Relaxed structures from a DFT study of interstitial C near the interface of nitrided SiO2 on the polar faces of 4H-SiC

They can include metastable forms and reference structures, such as a clean host or a free molecule. Learned potentials proposed many of the starting structures, and made any amorphous part.

A periodic cell (C84H3N13O62Si122, charge +1, net moment 1 μB), relaxed in r2SCAN:
284
Lattice="11.0972 0 0 -0.4268 11.089 0 -0.4669 -0.38 26.8402" pbc="T T T"
C 8.004 0.714 0.563
C 2.047 2.054 0.723
C 0.266 7.944 0.718
C 10.15 2.952 0.809
C 6.298 6.584 0.79
N 5.024 1.376 0.949
C 1.237 5.058 0.891
C 3.379 7.277 0.895
N 8.401 8.798 0.903
N 5.426 9.564 0.942
N 10.566 10.976 0.914
N 7.109 3.626 0.975
N 4.203 4.282 0.994
N 9.266 5.836 1.011
N 2.478 10.243 0.966
Si 9.748 1.145 1.328
Si 10.072 9.297 1.315
Si 7.136 10.023 1.292
Si 1.591 0.332 1.389
Si 6.701 1.912 1.373
Si 3.773 2.578 1.39
Si 8.796 4.144 1.45
Si 5.856 4.793 1.436
Si 8.063 7.092 1.405
Si 1.997 8.599 1.429
Si 4.166 10.768 1.413
Si 0.78 3.326 1.45
Si 2.952 5.458 1.497
Si -0.142 6.251 1.494
Si 5.09 7.906 1.502
C 9.703 1.143 3.231
C 10.148 9.243 3.228
C 7.154 10.04 3.218
C 1.598 0.384 3.274
C 6.728 1.87 3.26
C 3.728 2.598 3.281
C 0.764 3.338 3.313
C 8.847 4.097 3.313
C 5.872 4.851 3.306
C 2.901 5.566 3.34
C -0.102 6.292 3.338
C 7.99 7.066 3.287
C 5.022 7.805 3.337
C 2.018 8.505 3.287
C 4.158 10.745 3.291
Si 6.298 0.154 3.913
Si 3.303 0.881 3.929
Si 0.316 1.611 3.913
Si 8.425 2.362 3.913
Si 5.444 3.103 3.919
Si 10.562 4.564 3.948
Si 7.574 5.339 3.943
Si 9.704 7.543 3.927
Si 6.739 8.315 3.93
Si 3.728 9.033 3.948
Si 0.732 9.751 3.915
Si 8.86 10.498 3.875
Si 2.468 3.826 3.953
Si 4.605 6.069 3.963
Si 1.603 6.787 3.952
C 6.29 0.146 5.809
C 3.303 0.882 5.816
C 0.314 1.613 5.799
C 8.426 2.358 5.802
C 5.446 3.104 5.806
C 2.46 3.839 5.827
C 10.562 4.574 5.822
C 7.57 5.333 5.821
C 4.594 6.067 5.834
C 1.601 6.797 5.83
C 9.701 7.542 5.811
C 6.72 8.293 5.818
C 3.721 9.018 5.829
C 0.74 9.743 5.802
C 8.853 10.488 5.777
Si 1.593 0.379 6.43
Si 9.703 1.118 6.421
Si 6.721 1.869 6.442
Si 3.742 2.608 6.442
Si 0.746 3.34 6.438
Si 8.845 4.09 6.432
Si -0.118 6.309 6.439
Si 10.128 9.264 6.44
Si 7.146 10.011 6.443
Si 5.868 4.829 6.454
Si 2.888 5.567 6.453
Si 7.996 7.054 6.454
Si 5.011 7.792 6.458
Si 2.017 8.52 6.463
Si 4.155 10.743 6.454
C 1.593 0.371 8.304
C 9.699 1.111 8.296
C 6.716 1.87 8.328
C 3.743 2.609 8.314
C 0.744 3.342 8.312
C 8.837 4.094 8.3
C 5.859 4.826 8.335
C 2.886 5.568 8.323
C -0.125 6.314 8.311
C 7.992 7.048 8.338
C 5.002 7.784 8.34
C 10.127 9.265 8.328
C 7.137 10.003 8.329
C 4.15 10.736 8.341
C 2.012 8.517 8.351
Si 2.043 2.085 8.916
Si 10.101 2.844 8.894
Si 1.171 5.1 8.919
Si -0.109 -0.1 8.961
Si 7.996 0.637 8.963
Si 5.007 1.374 8.97
Si 7.141 3.598 8.964
Si 4.153 4.332 8.976
Si 9.276 5.808 8.961
Si 6.281 6.552 8.973
Si 3.296 7.285 8.988
Si 0.298 8.027 8.98
Si 8.421 8.778 8.967
Si 5.429 9.503 8.977
Si 2.438 10.243 8.985
C 10.09 2.841 10.741
C 2.048 2.073 10.774
C 1.168 5.11 10.776
C -0.105 -0.093 10.864
C 7.993 0.639 10.855
C 4.998 1.372 10.86
C 7.144 3.602 10.854
C 4.15 4.331 10.877
C 9.274 5.804 10.857
C 6.277 6.549 10.863
C 3.283 7.276 10.889
C 0.282 8.022 10.883
C 8.419 8.783 10.856
C 5.418 9.489 10.873
C 2.427 10.236 10.89
Si 0.735 3.339 11.182
Si 1.592 0.399 11.532
Si 9.714 1.149 11.466
Si 6.705 1.878 11.469
Si 3.708 2.604 11.49
Si 8.869 4.069 11.47
Si 5.866 4.825 11.502
Si 2.849 5.543 11.514
Si -0.12 6.28 11.514
Si 7.991 7.051 11.461
Si 4.989 7.756 11.523
Si 1.987 8.502 11.513
Si 10.121 9.284 11.502
Si 7.125 10.004 11.481
Si 4.143 10.731 11.491
C 0.733 3.332 12.906
C 6.686 1.887 13.334
C 7.993 7.059 13.322
C 9.727 1.175 13.362
C 3.688 2.613 13.397
C 8.9 4.056 13.391
C 5.897 4.833 13.41
C 2.825 5.506 13.445
C 4.966 7.727 13.444
C 1.966 8.492 13.394
C 10.111 9.313 13.408
C 7.113 10.011 13.364
C 4.136 10.714 13.379
C 1.591 0.418 13.522
C -0.131 6.256 13.46
Si 0.359 1.843 13.931
Si 2.214 3.74 13.918
Si -0.374 4.388 13.934
Si 7.647 5.333 13.944
Si 6.257 0.16 13.965
Si 3.333 0.89 14.034
Si 8.407 2.362 13.956
Si 5.423 3.129 14.012
Si 9.669 7.583 13.976
Si 6.698 8.267 13.999
Si 3.68 8.987 13.96
Si 8.807 10.555 13.968
Si 4.548 5.965 14.079
Si 1.565 6.737 14.086
Si 0.712 9.746 14.099
C 0.74 3.306 15.227
H 6.708 8.264 15.479
O 8.39 2.189 15.596
O 7.883 5.464 15.565
O 3.47 8.944 15.584
O 8.563 10.736 15.605
N 6.305 0.402 15.707
O 3.64 0.968 15.659
O 4.543 5.676 15.719
N 9.467 7.777 15.685
N 5.382 3.102 15.772
N 0.714 9.422 15.849
N 1.619 6.792 15.857
Si 7.925 0.746 16.211
Si 5.066 1.46 16.308
H 0.728 3.279 16.316
Si 2.115 8.429 16.316
Si 8.934 6.324 16.444
O 10.309 5.437 16.654
Si 10.445 8.762 16.715
Si 5 4.489 16.752
Si 0.573 6.232 17.127
O 0.01 7.653 17.72
O 7.906 0.841 17.79
O 3.894 3.912 17.836
O 6.093 5.163 17.756
O 8.193 6.756 17.787
O 2.572 8.391 17.845
O 4.926 1.506 17.926
O 9.695 9.634 17.854
O 1.105 5.585 18.534
Si 6.837 6.348 18.556
Si 3.973 2.56 18.737
O 5.917 7.675 18.716
O 0.237 0.609 18.768
O 2.495 1.933 18.888
Si 9.956 10.452 19.214
Si 7.581 0.368 19.286
Si 2.415 8.801 19.383
O 5.979 10.333 19.356
O 2.005 10.369 19.407
Si 1.676 0.715 19.511
O 8.961 -0.253 19.818
Si 5.482 8.828 19.768
Si 0.599 6.303 19.929
O 7.375 5.824 19.987
O 10.056 6.227 20.035
O 3.891 8.75 20.038
O 7.375 1.731 20.128
O 1.387 7.738 20.085
O 4.564 2.762 20.222
O -0.419 9.814 20.562
Si 8.771 5.513 20.743
O 8.908 3.884 20.854
O 1.34 0.926 21.099
O 1.012 5.417 21.241
O 6.17 8.439 21.175
Si 7.898 2.701 21.324
Si 5.137 2.58 21.712
Si 0.17 10.732 21.782
O 6.528 3.397 21.871
O 5.508 1.048 22.131
O 8.628 6.112 22.24
O 7.627 10.339 22.211
O 8.598 1.807 22.488
Si 6.59 9.156 22.538
O 1.28 10.007 22.714
O 10.524 0.079 22.784
O 4.017 3.05 22.764
Si 1.279 5.75 22.78
O 2.242 7.07 22.785
Si 8.96 0.314 23.007
O 5.323 9.811 23.309
Si 5.325 0.262 23.532
O 2.03 4.526 23.487
Si 7.826 6.568 23.545
O 7.251 8.059 23.482
O 0.028 6.122 23.731
O 3.755 0.316 23.843
O 6.635 5.518 23.885
Si 3.253 3.646 24.032
O 4.573 7.078 24.012
Si 3.059 7.565 24.043
Si 2.083 10.423 24.051
O 8.633 0.022 24.588
O 2.715 9.022 24.575
O 6.16 0.899 24.787
O 4.334 4.552 24.844
Si 5.324 5.819 24.75
O 8.797 6.643 24.821
O 2.597 2.571 25.044
O 1.586 0.097 25.134
Si 10.252 6.058 25.093
O -0.05 2.114 25.221
O 8.291 2.389 25.362
O 10.044 4.475 25.449
O 2.444 6.583 25.362
Si 7.62 0.885 25.523
Si 1.437 1.628 25.682
Si 9.762 2.916 25.826
O 5.703 6.383 26.213
O -0.132 7.119 26.151
C 2.912 7.121 26.39
H 0.825 4.666 26.642

A periodic cell (C84H3N13O62Si122, charge +2), relaxed in r2SCAN:
284
Lattice="11.0972 0 0 -0.4268 11.089 0 -0.4669 -0.38 26.8402" pbc="T T T"
C 7.996 0.721 0.556
C 2.039 2.061 0.718
C 0.253 7.948 0.715
C 10.142 2.959 0.799
C 6.293 6.582 0.782
N 5.016 1.374 0.941
C 1.231 5.059 0.888
C 3.358 7.34 0.869
N 8.391 8.803 0.894
N 5.415 9.564 0.926
N 10.556 10.983 0.907
N 7.1 3.63 0.967
N 4.195 4.282 0.99
N 9.26 5.841 1.003
N 2.463 10.249 0.96
Si 9.737 1.152 1.326
Si 10.056 9.307 1.31
Si 7.135 10.035 1.287
Si 1.573 0.346 1.388
Si 6.696 1.915 1.37
Si 3.764 2.563 1.39
Si 8.79 4.147 1.447
Si 5.857 4.792 1.442
Si 8.063 7.098 1.406
Si 1.936 8.643 1.449
Si 4.155 10.773 1.415
Si 0.764 3.32 1.453
Si 2.93 5.373 1.534
Si -0.156 6.256 1.497
Si 5.134 7.92 1.5
C 9.695 1.15 3.224
C 10.14 9.249 3.22
C 7.144 10.047 3.208
C 1.589 0.391 3.269
C 6.72 1.876 3.253
C 3.721 2.603 3.275
C 0.756 3.343 3.31
C 8.84 4.103 3.306
C 5.865 4.856 3.302
C 2.897 5.585 3.337
C -0.111 6.297 3.334
C 7.982 7.071 3.28
C 5.006 7.81 3.318
C 2.01 8.513 3.286
C 4.15 10.751 3.285
Si 6.291 0.162 3.914
Si 3.294 0.885 3.932
Si 0.305 1.616 3.917
Si 8.417 2.368 3.913
Si 5.439 3.106 3.922
Si 7.569 5.343 3.945
Si 9.695 7.551 3.929
Si 6.736 8.325 3.928
Si 3.72 9.044 3.95
Si 0.718 9.764 3.92
Si 8.852 10.506 3.874
Si 2.457 3.819 3.958
Si 10.552 4.569 3.951
Si 4.607 6.075 3.967
Si 1.586 6.799 3.958
C 6.284 0.151 5.804
C 3.296 0.887 5.812
C 0.307 1.619 5.796
C 8.42 2.363 5.798
C 5.44 3.109 5.802
C 2.455 3.847 5.822
C 10.555 4.58 5.819
C 7.564 5.338 5.817
C 4.588 6.074 5.829
C 1.594 6.803 5.826
C 9.694 7.548 5.807
C 6.711 8.298 5.81
C 3.715 9.023 5.824
C 0.733 9.749 5.8
C 8.846 10.493 5.771
Si 1.587 0.385 6.434
Si 9.696 1.123 6.423
Si 6.716 1.874 6.445
Si 3.738 2.612 6.444
Si 0.738 3.345 6.44
Si 8.839 4.095 6.434
Si -0.125 6.314 6.443
Si 10.12 9.269 6.443
Si 7.14 10.017 6.444
Si 5.863 4.833 6.457
Si 2.882 5.575 6.456
Si 7.99 7.059 6.455
Si 5.005 7.798 6.462
Si 2.01 8.527 6.467
Si 4.15 10.749 6.457
C 1.588 0.376 8.302
C 9.694 1.115 8.293
C 6.711 1.875 8.325
C 3.738 2.615 8.311
C 0.74 3.347 8.309
C 8.832 4.099 8.298
C 5.854 4.831 8.333
C 2.881 5.573 8.319
C -0.13 6.319 8.308
C 7.987 7.054 8.334
C 4.998 7.789 8.337
C 2.008 8.522 8.348
C 10.122 9.27 8.325
C 7.132 10.008 8.325
C 4.145 10.741 8.338
Si 2.038 2.09 8.918
Si 10.096 2.848 8.896
Si 1.166 5.105 8.92
Si -0.114 -0.095 8.964
Si 7.991 0.641 8.964
Si 5.003 1.379 8.971
Si 7.137 3.603 8.966
Si 4.149 4.337 8.978
Si 9.271 5.813 8.963
Si 6.277 6.556 8.975
Si 3.291 7.29 8.99
Si 0.293 8.032 8.982
Si 8.416 8.783 8.969
Si 5.425 9.508 8.979
Si 2.433 10.248 8.987
C 10.087 2.845 10.74
C 2.045 2.077 10.772
C 1.165 5.114 10.774
C -0.108 -0.089 10.863
C 7.99 0.642 10.854
C 4.995 1.376 10.858
C 7.14 3.606 10.853
C 4.147 4.335 10.875
C 9.271 5.808 10.856
C 6.274 6.553 10.861
C 3.28 7.28 10.886
C 0.28 8.026 10.881
C 8.416 8.787 10.854
C 5.416 9.493 10.87
C 2.424 10.24 10.888
Si 0.732 3.343 11.184
Si 1.589 0.403 11.534
Si 9.711 1.153 11.468
Si 6.702 1.881 11.471
Si 3.705 2.608 11.492
Si 8.867 4.072 11.472
Si 5.863 4.829 11.504
Si 2.846 5.547 11.515
Si -0.123 6.284 11.515
Si 7.989 7.055 11.463
Si 4.986 7.76 11.524
Si 1.984 8.506 11.514
Si 10.119 9.288 11.504
Si 7.122 10.007 11.483
Si 4.141 10.735 11.492
C 0.731 3.335 12.905
C 6.685 1.889 13.335
C 7.992 7.062 13.322
C 9.726 1.178 13.362
C 3.686 2.616 13.396
C 8.898 4.059 13.391
C 5.895 4.835 13.41
C 2.824 5.508 13.443
C 4.965 7.729 13.442
C 1.965 8.495 13.392
C 10.11 9.315 13.408
C 7.112 10.014 13.364
C 4.136 10.718 13.377
C 1.59 0.421 13.521
C -0.133 6.259 13.459
Si 0.358 1.846 13.932
Si 2.212 3.743 13.918
Si -0.375 4.391 13.935
Si 7.645 5.336 13.945
Si 6.257 0.163 13.968
Si 3.332 0.892 14.035
Si 8.406 2.364 13.959
Si 5.421 3.131 14.013
Si 9.668 7.586 13.978
Si 6.696 8.27 14
Si 3.681 8.99 13.958
Si 8.806 10.558 13.97
Si 4.547 5.968 14.08
Si 1.565 6.74 14.082
Si 0.712 9.748 14.1
C 0.739 3.309 15.226
H 6.706 8.266 15.48
O 8.39 2.189 15.599
O 7.883 5.467 15.565
O 3.473 8.948 15.581
O 8.565 10.735 15.606
N 6.307 0.403 15.71
O 3.64 0.969 15.658
O 4.544 5.677 15.72
N 9.469 7.779 15.688
N 5.38 3.101 15.773
N 0.718 9.422 15.85
N 1.624 6.794 15.852
Si 7.928 0.745 16.214
Si 5.066 1.459 16.309
H 0.727 3.281 16.316
Si 2.12 8.43 16.311
Si 8.939 6.322 16.443
O 10.315 5.435 16.647
Si 10.452 8.76 16.718
Si 4.999 4.488 16.752
Si 0.579 6.229 17.117
O 0.017 7.648 17.721
O 7.92 0.831 17.796
O 3.893 3.911 17.838
O 6.096 5.154 17.759
O 8.204 6.744 17.794
O 2.583 8.389 17.84
O 4.924 1.503 17.927
O 9.713 9.637 17.863
O 1.115 5.58 18.524
Si 6.845 6.337 18.555
Si 3.98 2.562 18.74
O 5.925 7.666 18.713
O 0.245 0.61 18.811
O 2.506 1.935 18.929
Si 9.968 10.441 19.23
Si 7.596 0.356 19.29
Si 2.428 8.796 19.376
O 5.988 10.326 19.362
O 2.018 10.363 19.414
Si 1.692 0.707 19.538
O 8.97 -0.272 19.835
Si 5.492 8.82 19.761
Si 0.609 6.303 19.91
O 7.382 5.817 19.992
O 10.069 6.22 20.033
O 3.902 8.739 20.043
O 7.393 1.718 20.141
O 1.401 7.734 20.084
O 4.592 2.773 20.219
O -0.407 9.789 20.576
Si 8.783 5.508 20.736
O 8.921 3.881 20.863
O 1.372 0.888 21.138
O 1.032 5.423 21.233
O 6.182 8.426 21.17
Si 7.922 2.688 21.33
Si 5.158 2.563 21.703
Si 0.187 10.694 21.798
O 6.55 3.367 21.898
O 5.497 1.02 22.116
O 8.653 6.115 22.238
O 7.612 10.346 22.237
O 8.639 1.799 22.492
Si 6.589 9.146 22.531
O 10.539 0.033 22.803
O 4.038 3.029 22.766
Si 1.307 5.759 22.761
O 2.278 7.091 22.762
O 1.291 9.962 22.75
Si 8.979 0.304 23.016
O 5.295 9.776 23.295
Si 5.327 0.241 23.517
O 2.074 4.555 23.483
Si 7.852 6.573 23.536
O 7.245 8.051 23.485
O 0.079 6.142 23.741
O 3.762 0.295 23.864
O 6.674 5.506 23.894
Si 3.141 7.636 23.949
Si 3.272 3.635 24.019
O 4.608 7.071 24.026
Si 2.085 10.415 24.077
O 8.659 0.027 24.603
O 2.735 9.004 24.633
Si 5.36 5.793 24.749
O 6.172 0.876 24.767
O 4.349 4.545 24.845
O 8.828 6.669 24.812
O 2.592 2.579 25.037
Si 10.272 6.065 25.08
O 1.588 0.094 25.151
O -0.053 2.118 25.214
O 2.465 6.565 25.315
O 8.282 2.399 25.356
O 10.056 4.483 25.44
Si 7.625 0.887 25.512
Si 1.433 1.633 25.676
Si 9.757 2.922 25.812
O 5.698 6.381 26.21
O -0.087 7.111 26.154
C 2.711 6.789 26.448
H 0.814 4.641 26.639

A periodic cell (C84H3N13O62Si122), relaxed in r2SCAN:
284
Lattice="11.0972 0 0 -0.4268 11.089 0 -0.4669 -0.38 26.8402" pbc="T T T"
C 7.979 0.7 0.557
C 2.021 2.069 0.73
C 3.3 7.323 0.748
C 0.231 7.939 0.718
C 10.117 2.933 0.816
C 6.313 6.531 0.776
N 5.001 1.374 0.941
C 1.143 5.038 0.941
N 8.37 8.785 0.904
N 5.4 9.567 0.892
N 10.539 10.97 0.909
N 7.09 3.61 0.985
N 4.2 4.262 1.003
N 9.229 5.83 1.031
N 2.446 10.258 0.955
Si 9.72 1.132 1.323
Si 5.021 7.872 1.343
Si 10.046 9.285 1.303
Si 7.101 10.009 1.273
Si 1.571 0.333 1.374
Si 6.676 1.903 1.366
Si 3.755 2.585 1.388
Si 2.915 5.492 1.379
Si 8.032 7.08 1.429
Si 1.998 8.573 1.368
Si 4.136 10.764 1.383
Si 0.739 3.317 1.474
Si 8.767 4.135 1.451
Si 5.833 4.774 1.45
Si -0.185 6.247 1.512
C 9.679 1.131 3.229
C 4.995 7.779 3.237
C 10.124 9.236 3.221
C 7.126 10.029 3.203
C 1.573 0.377 3.265
C 6.706 1.858 3.257
C 3.708 2.587 3.281
C 0.736 3.322 3.331
C 8.826 4.088 3.318
C 5.854 4.832 3.317
C 2.875 5.556 3.283
C 7.974 7.06 3.302
C 1.996 8.498 3.252
C 4.138 10.734 3.269
C -0.132 6.292 3.354
Si 6.274 0.142 3.895
Si 3.282 0.869 3.912
Si 0.294 1.598 3.911
Si 8.403 2.353 3.906
Si 5.422 3.092 3.913
Si 2.45 3.831 3.926
Si 10.541 4.559 3.948
Si 7.552 5.33 3.941
Si 4.57 6.059 3.914
Si 1.592 6.779 3.918
Si 9.684 7.541 3.93
Si 6.698 8.3 3.888
Si 3.71 9.01 3.893
Si 0.719 9.738 3.89
Si 8.835 10.486 3.861
C 6.273 0.139 5.797
C 3.286 0.873 5.805
C 0.296 1.603 5.8
C 8.409 2.351 5.799
C 5.43 3.095 5.803
C 2.445 3.835 5.812
C 10.545 4.569 5.824
C 7.555 5.326 5.821
C 4.575 6.063 5.805
C 1.587 6.79 5.811
C 9.684 7.54 5.814
C 6.694 8.285 5.793
C 3.709 9.006 5.795
C 0.724 9.736 5.788
C 8.834 10.48 5.769
Si 1.579 0.369 6.416
Si 9.686 1.11 6.411
Si 6.704 1.862 6.43
Si 3.724 2.602 6.425
Si 0.734 3.335 6.424
Si 8.83 4.085 6.424
Si 5.848 4.826 6.434
Si 2.873 5.563 6.429
Si -0.129 6.306 6.425
Si 7.976 7.052 6.437
Si 4.991 7.784 6.432
Si 2.005 8.512 6.436
Si 10.115 9.26 6.427
Si 7.126 10.001 6.422
Si 4.139 10.732 6.429
C 1.583 0.367 8.295
C 9.687 1.107 8.29
C 6.705 1.866 8.32
C 3.731 2.606 8.304
C 0.735 3.339 8.305
C 8.826 4.091 8.296
C 5.846 4.825 8.324
C 2.876 5.565 8.309
C -0.134 6.312 8.302
C 7.98 7.048 8.328
C 4.991 7.78 8.324
C 2.004 8.514 8.334
C 10.118 9.264 8.321
C 7.126 9.998 8.316
C 4.139 10.731 8.325
Si -0.118 -0.102 8.95
Si 7.985 0.633 8.949
Si 2.033 2.083 8.903
Si 10.092 2.841 8.883
Si 1.163 5.098 8.905
Si 9.267 5.808 8.948
Si 4.996 1.37 8.953
Si 7.129 3.597 8.95
Si 4.143 4.33 8.961
Si 6.271 6.55 8.959
Si 3.287 7.282 8.97
Si 0.291 8.025 8.965
Si 8.411 8.776 8.954
Si 5.419 9.498 8.96
Si 2.429 10.239 8.968
C 10.086 2.841 10.733
C 7.988 0.639 10.847
C 4.992 1.372 10.848
C 2.044 2.074 10.764
C 7.138 3.603 10.845
C 1.165 5.112 10.767
C 9.271 5.806 10.85
C 8.414 8.784 10.848
C -0.109 -0.091 10.855
C 4.147 4.333 10.87
C 6.274 6.55 10.854
C 3.279 7.276 10.877
C 0.279 8.023 10.874
C 5.414 9.49 10.861
C 2.424 10.235 10.879
Si 0.732 3.34 11.171
Si 1.59 0.401 11.517
Si 9.709 1.15 11.454
Si 6.7 1.879 11.458
Si 3.705 2.606 11.478
Si 8.866 4.07 11.456
Si 5.865 4.828 11.494
Si 2.845 5.546 11.505
Si -0.121 6.282 11.504
Si 7.989 7.053 11.453
Si 4.986 7.757 11.508
Si 1.985 8.502 11.501
Si 10.118 9.286 11.491
Si 7.12 10.005 11.471
Si 4.141 10.733 11.476
C 0.735 3.336 12.895
C 6.686 1.891 13.326
C 7.998 7.065 13.318
C 9.727 1.178 13.353
C 3.69 2.619 13.388
C 8.902 4.058 13.377
C 5.904 4.839 13.408
C 2.827 5.511 13.444
C 4.969 7.731 13.431
C 1.969 8.496 13.384
C 10.113 9.319 13.4
C 7.112 10.015 13.358
C 4.139 10.721 13.366
C 1.593 0.425 13.508
C -0.127 6.261 13.459
Si 0.36 1.846 13.919
Si 8.408 2.366 13.944
Si 2.215 3.744 13.91
Si -0.372 4.391 13.922
Si 7.661 5.338 13.942
Si 3.685 8.993 13.943
Si 6.257 0.166 13.961
Si 3.335 0.895 14.022
Si 5.425 3.136 14.006
Si 9.677 7.591 13.972
Si 6.699 8.271 13.99
Si 8.806 10.56 13.961
Si 4.553 5.971 14.072
Si 1.571 6.745 14.091
Si 0.718 9.754 14.084
C 0.738 3.308 15.217
H 6.71 8.264 15.471
O 3.641 0.977 15.647
O 8.391 2.198 15.585
O 7.942 5.464 15.56
O 3.489 8.961 15.567
O 8.558 10.744 15.598
N 6.305 0.414 15.706
O 4.559 5.691 15.715
N 9.499 7.789 15.684
N 5.384 3.113 15.769
N 0.734 9.444 15.833
N 1.64 6.815 15.867
Si 7.927 0.759 16.21
Si 5.063 1.471 16.305
H 0.724 3.282 16.306
Si 2.135 8.458 16.307
Si 8.982 6.333 16.447
O 10.358 5.458 16.698
Si -0.624 8.788 16.71
Si 5.022 4.507 16.751
Si 0.615 6.268 17.168
O 6.125 5.19 17.741
O 0.037 7.695 17.728
O 7.923 0.871 17.789
O 3.925 3.938 17.844
O 8.229 6.779 17.775
O 2.598 8.454 17.833
O 9.75 9.692 17.841
O 4.909 1.515 17.92
Si 6.878 6.368 18.55
O 1.177 5.666 18.583
O 5.966 7.701 18.71
O 0.286 0.654 18.812
Si 4.004 2.592 18.758
O 2.515 2.009 18.971
Si 10.013 10.48 19.222
Si 7.634 0.406 19.299
Si 2.474 8.876 19.372
O 2.082 10.445 19.4
O 6.034 10.366 19.358
Si 1.718 0.761 19.57
O 9.012 -0.231 19.811
Si 5.542 8.859 19.764
O 7.435 5.841 19.969
Si 0.678 6.395 19.986
O 3.951 8.795 20.012
O 7.454 1.773 20.14
O 10.136 6.248 20.051
O 1.436 7.848 20.089
O 4.659 2.79 20.21
O -0.371 9.82 20.56
Si 8.828 5.566 20.752
O 8.946 3.939 20.898
O 1.385 0.903 21.164
O 6.227 8.46 21.167
O 1.15 5.635 21.334
Si 7.946 2.741 21.355
Si 5.173 2.574 21.722
Si 0.202 10.699 21.822
O 6.561 3.394 21.909
O 5.541 1.034 22.112
O 8.677 6.234 22.21
O 7.581 10.454 22.171
O 8.676 1.86 22.509
Si 6.608 9.222 22.523
O 4.011 2.976 22.742
O 10.521 0.04 22.783
O 1.278 9.952 22.778
Si 1.356 5.778 22.922
Si 8.97 0.346 23.01
O 2.334 7.023 23.266
O 5.309 9.806 23.286
O 2.01 4.401 23.387
Si 5.309 0.256 23.514
Si 7.847 6.673 23.506
O 7.363 8.198 23.474
O 6.581 5.691 23.702
O 3.737 0.31 23.798
O 0.008 6.052 23.763
Si 3.27 3.635 24.007
Si 2.072 10.432 24.111
O 4.612 7.227 24.491
O 8.625 0.024 24.579
Si 3.043 7.595 24.59
O 4.429 4.545 24.682
O 6.144 0.882 24.776
Si 5.395 5.823 24.775
O 8.777 6.658 24.809
O 2.685 9.13 24.832
O 1.55 0.166 25.119
O 2.641 2.584 25.069
Si 10.216 6.046 25.107
O -0.05 2.177 25.222
O 8.267 2.374 25.364
Si 7.599 0.872 25.522
O 9.951 4.481 25.479
Si 1.436 1.686 25.688
Si 9.731 2.916 25.839
O 2.389 5.432 25.932
O -0.145 7.109 26.149
O 6.103 5.966 26.214
C 2.645 6.627 26.154
H 0.651 4.617 26.7
